Computed values

compound  system  method  E_vac − E_CBM [eV]
CdI2-type platinum dioxide  isolated sheet, 4L  HSE06@PBE  5.11